Calculated properties

r2SCAN predicts that O replacing a dangling-bond N atom whose three back-bonds go to Ga, near the SiO2/GaN interface on the polar faces of GaN (1.1 Å inside GaN from interface 2, SiO2/GaN on the (000-1) N face) (remark: one site in one model; not checked against measurements) has a passivation reaction energy (negative if exothermic) exchanging atoms with O2 molecules and N2 molecules (Fermi level at mid-gap of GaN) of -4.29 eV.